Calculated properties

| Crystal | Symmetry | Case | Functional | Work function Φ [eV] |
|---|---|---|---|---|
| Pt2Ni3Al5 | P4/mmm | (101) surface, 8.7 Å film | PBEsol | 4.33 |